First-principles data

Al5Mg2Sc6Li5 (space group P4/mmm) by DFT-PBEsol → density 2.29 g cm⁻³, density of states at the Fermi level 0.54 per eV per atom
KGa3 (space group I-4m2) by DFT (r2SCAN) → density 4.33 g cm⁻³, formation energy with respect to competing phases -29 meV per atom, cohesive energy per atom 2.57 eV per atom
Sc2MgO4 (space group Pnma) by DFT (r2SCAN) → density 3.88 g cm⁻³, formation energy with respect to competing phases 167 meV per atom, cohesive energy per atom 6.46 eV per atom
ThOTe (space group P4/nmm) by DFT (r2SCAN) → density 8.52 g cm⁻³, formation energy with respect to competing phases -92 meV per atom, cohesive energy per atom 6.57 eV per atom [expt.: density 9.72 g/cm³ (PbFCl type, X-ray density, X-ray diffraction)]
GaAgCs2F6 (space group Fm-3m) by r²SCAN+rVV10 → density 5.57 g cm⁻³, formation energy with respect to competing phases -34 meV per atom, cohesive energy per atom 4.06 eV per atom
pyrite-type NiS2 (space group Pa-3) by DFT (r2SCAN) → density 4.42 g cm⁻³, formation energy with respect to competing phases -52 meV per atom, cohesive energy per atom 3.95 eV per atom [expt.: density 4.435 g/cm³ (300 K)]
Mo4Zn3S8Cl6 (space group P312) by r²SCAN+rVV10 → density 4.06 g cm⁻³, formation energy with respect to competing phases 27 meV per atom, cohesive energy per atom 4.08 eV per atom
Os2TaMg (space group Fm-3m) by DFT (r2SCAN) → density 15.89 g cm⁻³, formation energy with respect to competing phases 83 meV per atom, cohesive energy per atom 6.71 eV per atom, density of states at the Fermi level 0.75 per eV per atom
Ca2Pd2Si (space group Fdd2) by DFT (r2SCAN) → density 5.08 g cm⁻³, formation energy with respect to competing phases -29 meV per atom, cohesive energy per atom 4.24 eV per atom, density of states at the Fermi level 0.25 per eV per atom
ZrYCN (space group R3m) by DFT (r2SCAN) → density 6.15 g cm⁻³, cohesive energy per atom 6.91 eV per atom, density of states at the Fermi level 0.067 per eV per atom
RuTaP (space group Pnma) by DFT (r2SCAN) → density 12.42 g cm⁻³, formation energy with respect to competing phases -58 meV per atom, cohesive energy per atom 6.72 eV per atom, density of states at the Fermi level 0.20 per eV per atom
Zn2SrN2 (space group P-3m1) by DFT (r2SCAN) → density 6.10 g cm⁻³, formation energy with respect to competing phases -6 meV per atom, cohesive energy per atom 3.29 eV per atom
Ru3Al2B2 (space group Cmmm), no spin by DFT (r2SCAN) → density 7.31 g cm⁻³, cohesive energy per atom 5.70 eV per atom, density of states at the Fermi level 0.379 per eV per atom
GaSbO3 (space group R3m) by DFT (r2SCAN) → density 6.29 g cm⁻³, formation energy with respect to competing phases 111 meV per atom, cohesive energy per atom 4.42 eV per atom
AuThGe (space group P3m1) by DFT (r2SCAN) → density 12.07 g cm⁻³, formation energy with respect to competing phases -91 meV per atom, cohesive energy per atom 5.24 eV per atom, density of states at the Fermi level 0.59 per eV per atom
Ag2GeS3 (space group Cmc21) by DFT (r2SCAN) → density 4.76 g cm⁻³, formation energy with respect to competing phases 0 meV per atom, cohesive energy per atom 3.38 eV per atom [expt.: density 4.828 g/cm³ (orthorhombic, calculated from lattice parameters, X-ray)]